Simulation summary

Compound  System  Functional  Remark  Average initial-state O 1s core-level binding energy shift relative to the same atoms in the defect-free structure [eV]
non-crystalline InGaZnO4  13 non-hydroxyl O atoms (those within 4 Å of the defect) at interstitial H (charge +1; as a hydroxyl; nearest metals Zn at 2.2 Å, Zn at 2.4 Å, Zn at 2.7 Å, In at 2.7 Å and In at 2.9 Å)  r²SCAN  not checked against measurements; a learned potential made the glass; without the cell's charged background, about 0.2 eV higher per unit of positive charge  0.16